DFT results

crystal	system	functional	remark	result
InP (F-43m) with Te on 3.7% of the P sites (7.3×10²⁰ cm⁻³)	periodic array of neutral dopants, at the undoped r2SCAN+rVV10 lattice, no spin-orbit coupling	r2SCAN	not checked against measurements	shift of the valence band edge on doping (aligned at the host's cores) -0.049 eV; spectral weight kept by the valence band edge 99 %; share of the valence band edge on Te 3.3 %; shift of the conduction band edge on doping (aligned at the host's cores) -0.032 eV; spectral weight kept by the conduction band edge 98 %; share of the conduction band edge on Te 0.8 %
Si-site-doped SiGe (F-43m) with 2.2×10²⁰ Ga atoms per cm³ (0.926% of that sublattice)	ordered alloy, periodic array of neutral dopants, at the undoped r2SCAN lattice, no spin-orbit coupling	TASK on r2SCAN geometries	not checked against measurements	shift of the valence band edge on doping (aligned at the host's cores) 0.046 eV; spectral weight kept by the valence band edge 97 %; share of the valence band edge on Ga 1.3 %; shift of the conduction band edge on doping (aligned at the host's cores) 0.018 eV; spectral weight kept by the conduction band edge 99 %; share of the conduction band edge on Ga 0.3 %
Si:In (Fd-3m, [In] = 2.3×10²⁰ cm⁻³, 0.463% of Si sites)	periodic array of neutral dopants, at the undoped r2SCAN lattice, no spin-orbit coupling	LAK on r2SCAN geometries	not checked against measurements	shift of the valence band edge on doping (aligned at the host's cores) 0.099 eV; spectral weight kept by the valence band edge 81 %; share of the valence band edge on In 6.1 %; shift of the conduction band edge on doping (aligned at the host's cores) 0.016 eV; spectral weight kept by the conduction band edge 99 %; share of the conduction band edge on In 0.4 %
3C-SiC (space group F-43m) with 1.56% of the Si atoms replaced by Al (7.6×10²⁰ cm⁻³)	periodic array of neutral dopants, at the undoped r2SCAN lattice, no spin-orbit coupling	r2SCAN	not checked against measurements	shift of the valence band edge on doping (aligned at the host's cores) 0.070 eV; spectral weight kept by the valence band edge 90 %; share of the valence band edge on Al 1.8 %; shift of the conduction band edge on doping (aligned at the host's cores) 0.040 eV; spectral weight kept by the conduction band edge 100 %; share of the conduction band edge on Al 0.7 %
Ge:Te (Fd-3m, [Te] = 8.1×10²⁰ cm⁻³, 1.85% of Ge sites)	periodic array of neutral dopants, at the undoped r2SCAN lattice, no spin-orbit coupling, conduction band edge taken at L	HSE06 on r2SCAN geometries	not checked against measurements	shift of the valence band edge on doping (aligned at the host's cores) -0.139 eV; spectral weight kept by the valence band edge 96 %; share of the valence band edge on Te 2.6 %; shift of the conduction band edge on doping (aligned at the host's cores) -0.273 eV; spectral weight kept by the conduction band edge 82 %; share of the conduction band edge on Te 8.0 %
N-doped 3C-SiC (F-43m) with 6.25% of the C sites substituted (3.0×10²¹ cm⁻³)	periodic array of neutral dopants, at the undoped r2SCAN lattice, no spin-orbit coupling	TASK on r2SCAN geometries	not checked against measurements	shift of the valence band edge on doping (aligned at the host's cores) -0.157 eV; spectral weight kept by the valence band edge 95 %; share of the valence band edge on N 2.1 %; shift of the conduction band edge on doping (aligned at the host's cores) -0.166 eV; spectral weight kept by the conduction band edge 99 %; share of the conduction band edge on N 2.2 %
GaN:Be (P63mc, [Be] = 2.7×10²¹ cm⁻³, 6.25% of Ga sites)	periodic array of neutral dopants, at the undoped r2SCAN lattice, no spin-orbit coupling	r2SCAN	not checked against measurements	shift of the valence band edge on doping (aligned at the host's cores) 0.144 eV; spectral weight kept by the valence band edge 92 %; share of the valence band edge on Be 0.9 %; shift of the conduction band edge on doping (aligned at the host's cores) 0.175 eV; spectral weight kept by the conduction band edge 99 %; share of the conduction band edge on Be 0.8 %
Ge:Sb (Fd-3m, [Sb] = 6.8×10²⁰ cm⁻³, 1.56% of Ge sites)	periodic array of neutral dopants, at the undoped r2SCAN lattice, no spin-orbit coupling, conduction band edge taken at L	TASK on r2SCAN geometries	not checked against measurements	shift of the valence band edge on doping (aligned at the host's cores) -0.058 eV; spectral weight kept by the valence band edge 100 %; share of the valence band edge on Sb 2.2 %; shift of the conduction band edge on doping (aligned at the host's cores) -0.065 eV; spectral weight kept by the conduction band edge 99 %; share of the conduction band edge on Sb 2.6 %
Ga-site-doped GaAs (F-43m) with 6.9×10²⁰ Be atoms per cm³ (3.12% of that sublattice)	periodic array of neutral dopants, at the undoped r2SCAN lattice, no spin-orbit coupling	HSE06 on r2SCAN geometries	not checked against measurements	shift of the valence band edge on doping (aligned at the host's cores) 0.069 eV; spectral weight kept by the valence band edge 99 %; share of the valence band edge on Be 0.5 %; shift of the conduction band edge on doping (aligned at the host's cores) 0.072 eV; spectral weight kept by the conduction band edge 98 %; share of the conduction band edge on Be 0.5 %
ZnO (P63mc) with Ti on 2.08% of the Zn sites (8.8×10²⁰ cm⁻³)	periodic array of neutral dopants, at the undoped r2SCAN lattice, no spin-orbit coupling	TASK on r2SCAN geometries	not checked against measurements	shift of the valence band edge on doping (aligned at the host's cores) -0.021 eV; spectral weight kept by the valence band edge 87 %; share of the valence band edge on Ti 0.1 %; spin splitting of the valence band edge (minority minus majority) 0.000 eV; shift of the conduction band edge on doping (aligned at the host's cores) -0.057 eV; spectral weight kept by the conduction band edge 99 %
SnO2 (P42/mnm) with As on 4.17% of the Sn sites (1.1×10²¹ cm⁻³)	periodic array of neutral dopants, at the undoped r2SCAN lattice, no spin-orbit coupling	TASK on r2SCAN geometries	not checked against measurements	shift of the valence band edge on doping (aligned at the host's cores) 0.016 eV; spectral weight kept by the valence band edge 98 %; share of the valence band edge on As 0.0 %; shift of the conduction band edge on doping (aligned at the host's cores) -0.388 eV; spectral weight kept by the conduction band edge 88 %; share of the conduction band edge on As 8.2 %
P-site-doped InP (F-43m) with 6.1×10²⁰ O atoms per cm³ (3.12% of that sublattice)	periodic array of neutral dopants, at the undoped r2SCAN+rVV10 lattice, no spin-orbit coupling	TASK on r2SCAN geometries	not checked against measurements; its carriers are neither clearly free nor bound	shift of the valence band edge on doping (aligned at the host's cores) -0.064 eV; spectral weight kept by the valence band edge 94 %; share of the valence band edge on O 0.9 %; spin splitting of the valence band edge (minority minus majority) 0.011 eV
InGaZnO4 (R3m) containing 1.4×10²¹ cm⁻³ of Sn_In defects (11.1% of In sites)	crystal with Ga and Zn in separate layers, periodic array of neutral dopants, at the undoped r2SCAN lattice, no spin-orbit coupling	LAK on r2SCAN geometries	not checked against measurements	shift of the valence band edge on doping (aligned at the host's cores) 0.014 eV; spectral weight kept by the valence band edge 99 %; share of the valence band edge on Sn 0.0 %; shift of the conduction band edge on doping (aligned at the host's cores) -0.116 eV; spectral weight kept by the conduction band edge 98 %; share of the conduction band edge on Sn 4.2 %
boron-doped diamond (Fd-3m, 1.56% of C sites substituted, 2.8×10²¹ cm⁻³)	periodic array of neutral dopants, at the undoped r2SCAN lattice, no spin-orbit coupling	HSE06 on r2SCAN geometries	not checked against measurements	shift of the valence band edge on doping (aligned at the host's cores) 0.340 eV; spectral weight kept by the valence band edge 95 %; share of the valence band edge on B 4.1 %; shift of the conduction band edge on doping (aligned at the host's cores) 0.130 eV; spectral weight kept by the conduction band edge 98 %; share of the conduction band edge on B 0.9 %
InGaZnO4 (R3m) containing 3.1×10²¹ cm⁻³ of Hf_In defects (25% of In sites)	crystal with Ga and Zn in separate layers, periodic array of neutral dopants, at the undoped r2SCAN lattice, no spin-orbit coupling	TASK on r2SCAN geometries	not checked against measurements	shift of the valence band edge on doping (aligned at the host's cores) 0.027 eV; spectral weight kept by the valence band edge 98 %; share of the valence band edge on Hf 0.1 %; shift of the conduction band edge on doping (aligned at the host's cores) 0.024 eV; spectral weight kept by the conduction band edge 97 %; share of the conduction band edge on Hf 2.6 %
2H-WSe2 (P63/mmc) with As on 6.25% of the Se sites (2.0×10²¹ cm⁻³)	bulk layered crystal, periodic array of neutral dopants, at the undoped r2SCAN+rVV10 lattice, no spin-orbit coupling	r2SCAN on r2SCAN+rVV10 geometries	not checked against measurements	shift of the valence band edge on doping (aligned at the host's cores) 0.216 eV; spectral weight kept by the valence band edge 88 %; share of the valence band edge on As 8.2 %; shift of the conduction band edge on doping (aligned at the host's cores) 0.064 eV; spectral weight kept by the conduction band edge 96 %; share of the conduction band edge on As 0.7 %